Formula & Space group & System & Functional & Remark & Result \\
\hline
GaAlAs2 (P-4m2) with O on 1.56% of the As sites (3.4×10²⁰ cm⁻³) & - & ordered alloy, periodic array of neutral dopants, at the undoped r2SCAN lattice, site symmetry mm2, no spin-orbit coupling & TASK on r2SCAN geometries & not checked against measurements; another form is close in energy, and other methods may prefer it; one dopant per cell can't show mixed charge states & number of free carriers per dopant atom in the host bands 0.00 \\
C out-diffusion at the stepped Rh(211) surface & - & 1.4 C atoms/nm², from its most stable site 2.15 to 4.3 Å deep to that up to 2.15 Å deep & RPBE on rescaled rev-vdW-DF2 geometries & the same calculation in rev-vdW-DF2 missed its lab check & energy barrier for the entire pathway, neglecting zero-point vibrational energy 1.49 eV \\
shorted FeCAP made of (001)-oriented Pca21 Hf0.5Zr0.5O2 and (111)-oriented, nitrogen-terminated ZrN electrodes & - & 8 cation planes thick, ordered alloy, rock-salt ZrN strained to fit the film, abrupt single-domain model, polarization counted from cubic fluorite & PBEsol on r2SCAN+rVV10 geometries & the same calculation in HSE06 missed its lab check; the electrode is strained by up to 6.7%; an electrode reconstructed & electron Schottky barrier height with polarization pointing away from the interface 0.60 eV; electron barrier Φe at the interface with positive bound polarization charge 1.07 eV; p-type SBH (polarization away from the interface) 3.47 eV; hole barrier Φh at the interface with positive bound polarization charge 3.00 eV \\
wurtzite GaN & P6_3mc & Fe–F defect pair (Fe_{Ga}–F_{i}), net spin 3 μB at charge +1 and 4 μB at charge 0, in a metastable form at charge 0 & r2SCAN & the same atoms are lower as another defect; may be a broken-symmetry spin state; the pair isn't bound at some charges & total mass-weighted distortion ΔQ (+1/0) 3.13 amu^½ Å; max. atomic displacement, +1/0 0.34 Å \\
hexagonal La2O3 & P-3m1 & F–Y defect pair (F_{O}–Y_{La}), in its lowest form at each charge & DD-r2SCAN & not checked against measurements & relaxation volume in charge state -1 with the Fermi level at the valence band maximum 5.5 Å³; relaxation volume of the defect with charge -1, electron chemical potential at the CBM 5.0 Å³; dE_f/dε_∥ ((001) biaxial strain, tension positive, charge state -1, EF = E_VBM) -95 meV/%; strain sensitivity of the defect formation energy under [100] uniaxial tensile stress, signed minimum over orientations (q = -1, Fermi level at VBM) -35 meV/%; max. dE_f/dε over orientations (uniaxial stress ∥ [100], tensile ε > 0, q = -1, EF = E_VBM) 1 meV/% \\
ordered Hf0.5Zr0.5O2 & Pc & vacancy–H defect pair (V_{O}–H_{i}), on the O site with 1 Hf + 2 Zr neighbours at a mean 2.11 Å, net spin 0 μB at charge +1 and 1 μB at charge 0 & DD-r2SCAN & one charge is never the lowest (negative U); such values missed their lab check & lattice relaxation energy in charge state +1, starting from the relaxed structure of charge state 0 1.01 eV; SHR in charge state +1, from the geometry of charge state 0 23; ħω_eff, charge state q = +1, along the +1/0 configuration coordinate 36 meV; lattice relaxation energy in charge state 0, starting from the relaxed structure of charge state +1 0.80 eV; SHR in charge state 0, from the geometry of charge state +1 20; ħω_eff, charge state q = 0, along the +1/0 configuration coordinate 32 meV \\
amorphous Ga-Zn oxide (Ga:Zn = 1:2) & - & O atom (bonded to 4 Zn; 3.58 Å from the defect) at an O vacancy with one H 2.6 Å away (charge -1; as H on metal; the missing O was bonded to 4 Zn; the metals nearest to the vacant site are Zn at 1.5 Å, Zn at 1.6 Å, Zn at 1.8 Å, Zn at 2.1 Å and Zn at 3.5 Å) & HSE06 on r2SCAN geometries & such values missed their lab check; a learned potential made the glass; metals trap two of the electrons, and in HSE06 such forms are almost never as stable as charge +1 & ¹⁷O quadrupolar coupling constant C_Q 3.00 MHz \\
H(ads) on Ir(211) carrying 2.2 preadsorbed hfac ligands per square nanometre & - & 1.82 nm² cell, hfac: hexafluoroacetylacetonate & optB88-vdW//rev-vdW-DF2 & the same calculation in rev-vdW-DF2 missed its lab check on clean surfaces & E_form (ref. H2(g)) -0.52 eV \\
corundum (Al2O3) & - & Y–vacancy defect pair (Y_{Al}–V_{O}), charge +1, spin 1/2, about C1 symmetry, nucleus: O with 4 Al at 1.91 to 1.98 Å, 4.24 Å from the atom with the most spin & HSE06 & - & principal component of A(¹⁷O) with the smallest absolute value -20.0 MHz; ¹⁷O A-tensor eigenvalue of intermediate magnitude -20.1 MHz; principal component of A(¹⁷O) with the largest absolute value -32.7 MHz; core spin-polarisation contribution to A_iso(¹⁷O) 2.87 MHz \\
centrosymmetric tetragonal P42/nmc HfO2 with S on 1.56% of the anion positions & - & stress-free, Hf32O63S cell & PBEsol & not checked against measurements; the tetragonal cell is distorted, and is tetragonal only on average & calculated bandgap (counting any defect levels) 3.69 eV \\
a-InGaZnO (In:Ga:Zn = 3:2:1) & - & O atom (bonded to 2 In, 1 Ga and 1 Zn; to 1 In, 1 Ga and 1 Zn without the defect; 3.53 Å from the defect) at an O vacancy (charge 0; the missing O was bonded to 1 In, 1 Ga and 1 Zn; nearest metals Zn at 1.6 Å, Ga at 1.6 Å, In at 2.2 Å, Ga at 3.2 Å and Ga at 3.7 Å) & r2SCAN & not checked against measurements; a learned potential made the glass; with the core hole its sign may differ & O 1s binding energy shift in the initial-state approximation, relative to the O mean in the pristine film 0.46 eV; initial-state O 1s core-level shift (CLS) from the same atom's binding energy in the pristine structure 0.07 eV \\
iPrOH adsorbed on bare bixbyite In2O3(111) & - & coverage 0.56 per nm², intact & rev-vdW-DF2//r2SCAN+rVV10 & - & electronic adsorption energy ΔE_ads, exothermic negative -1.11 eV \\
InN in the P63mc structure containing 8.9×10²⁰ selenium impurities per cubic centimeter on 2.78% of the nitrogen lattice positions & - & periodic array of neutral dopants, at the undoped r2SCAN lattice, no spin-orbit coupling & LAK on r2SCAN geometries & the same calculation in HSE06 missed its lab check & calculated ΔEg on doping (host-like band edges) 0.026 eV \\
O vacancy decorated with 2 H atoms near the amorphous La2O3/amorphous SiO2 interface & - & 0.5 Å into the amorphous La2O3 from interface 1 & HSE06 & one site in one model; includes a wider rearrangement of the stack; its depth differs with its charge; this method missed its lab check & (+2/0) charge transition level above the VBM of amorphous La2O3 3.27 eV \\
bixbyite Y2O3 & - & Ca–vacancy defect pair (Ca_{Y}–V_{O}), charge 0, spin 1/2, on the Y site with 6 O at a mean 2.28 Å, about C1 symmetry, nucleus: Y with 5 O at 2.20 to 2.31 Å, 4.24 Å from the atom with the most spin & DD-PBE0 on HSE06 geometries & - & Voronoi spin population of the atom 0.226 electrons \\
4H-SiC & - & Pd substituting for Si, 4H polytype, charge -2, spin 1, on the hexagonal site of Si, about C3v symmetry, nucleus: Si with 4 C at 1.83 to 1.90 Å, 3.07 Å from the atom with the most spin, mean of 6 alike & PBEsol on HSE06 geometries & the ground state is unsure; the isotropic part lacks core polarization & ²⁹Si isotropic hf coupling (Axx + Ayy + Azz)/3 -1.44 MHz; ²⁹Si dipolar hyperfine coupling T (A∥ = a_iso + 2T) -0.26 MHz \\
Ta at the Σ5 (210)/[001] symmetric tilt GB in body-centred cubic W & - & substituting for W 2.4 Å from the boundary plane, one solute atom per 0.90 nm² & r2SCAN & this method missed its lab check & solute binding energy relative to a substitutional site in bulk W, negative if bound 0.10 eV \\
wurtzite AlN & - & S–vacancy defect pair (S_{N}–V_{Al}), net spin 3 μB at charge +1 and 2 μB at charge 0 & r2SCAN & the spin is unsure; such values missed their lab check & lattice relaxation energy in charge state +1, starting from the relaxed structure of charge state 0 0.68 eV; SHR in charge state +1, from the geometry of charge state 0 10; ħω_eff, charge state q = +1, along the +1/0 configuration coordinate 57 meV; lattice relaxation energy in charge state 0, starting from the relaxed structure of charge state +1 0.53 eV; SHR in charge state 0, from the geometry of charge state +1 7.5; ħω_eff, charge state q = 0, along the +1/0 configuration coordinate 57 meV \\
H-covered Ru(0001) (θ = 1 ML, fcc sites) & - & C atom (in a molecule with no bond to the surface; bonded to 3 H and O; 3.7 Å above the adsorbate-free surface's top heavy atom; one of 3 alike) of intact adsorbed Hf(OMe)4, coverage 0.99 per nm² & r2SCAN ΔSCF on r2SCAN+rVV10 geometries & not checked against measurements & initial-state part of the C 1s shift (relative to C bonded to 3 H and O in gaseous Hf(OMe)4, after adding the adsorbate-free surface's work function) 0.61 eV \\
H-terminated Si0.5Ge0.5(100)-(2×1) with one H per dimer atom & - & etch step H2O2(g) → H2O (near the surface, with no covalent bond to it) + O (on the site's neighbour Ge and a further Ge), with the surface's Ge-Ge parted (the first reaction of H2O2 near the Si-Ge back bond of (*Ge)(*GeH)(*Si)SiH), near the site: one Ge that starts bonded to Si at 2.40, Ge at 2.43, Ge at 2.45 and Ge at 2.45 Å, 1.22 nm² cell & HSE06-D3(BJ)//r2SCAN+rVV10 & not checked against measurements; one random arrangement of the alloy & E_ads of the reactant (negative if bound) -0.28 eV \\
H-terminated Ge(111) (one H per surface Ge atom) & - & etch step (*Ge)2GeF2 + HF(g) + H2O(g) → (*Ge)GeF3 + *GeH + H2O(g) (HF breaking the Ge-Ge back bond, with H2O as the proton's relay; once the site has reacted with 1 HF), 1.25 nm² cell & r2SCAN+rVV10 & - & newly formed Ge–F bond distance in the product state 1.74 Å; newly formed Ge–H bond distance in the product state 1.52 Å \\
gaseous Pd(OH)(Me-amd) & - & name: (N,N'-dimethylacetamidinato)(hydroxo)palladium & binary-encounter-Bethe (BEB) theory on G0W0 levels//ωB97X-D3(BJ) & not checked against measurements & electron-impact ionization rate constant (Maxwellian EEDF, Te = 2 eV) 9.9e-16 m³/s; electron-impact ionization rate constant (Maxwellian EEDF, Te = 3 eV) 6.5e-15 m³/s; electron-impact ionization rate constant (Maxwellian EEDF, Te = 5 eV) 3.7e-14 m³/s; electron-impact ionization rate constant (Maxwellian EEDF, Te = 10 eV) 1.8e-13 m³/s \\
H-terminated Si(110) (one H per surface Si atom) & - & etch step (*Si)(*SiH)2Si(OH) + HF(g) → (*SiH)2SiF(OH) + *SiH (HF breaking the Si-Si back bond), 1.25 nm² cell & transition-state theory on HSE06-D3(BJ)//r2SCAN+rVV10 with a CCSD(T) cluster correction & r2SCAN+rVV10 missed its lab check on barriers & decadic logarithm of the barrier-crossing frequency per vacant site in s⁻¹ from the gas at 1 Torr and 25 °C -27.9; decadic logarithm of the barrier-crossing frequency per vacant site in s⁻¹ from the gas at 1 Torr and 250 °C -14.5; decadic logarithm of the barrier-crossing frequency per vacant site in s⁻¹ from the gas at 1 Torr and 600 °C -7.3; log₁₀ of the surface reaction rate constant k (s⁻¹) from the adsorbed state at 25 °C -24.3; log₁₀ of the surface reaction rate constant k (s⁻¹) from the adsorbed state at 250 °C -8.4; log₁₀ of the surface reaction rate constant k (s⁻¹) from the adsorbed state at 600 °C 0.0 \\
CoSi & P213 & randomly placed interstitial C atoms, 3.1 per 100 lattice sites, begun with parallel moments & PBEsol & the interstitials may not be on their most stable site & Fermi-level DOS per atom 0.28 states/(eV atom) \\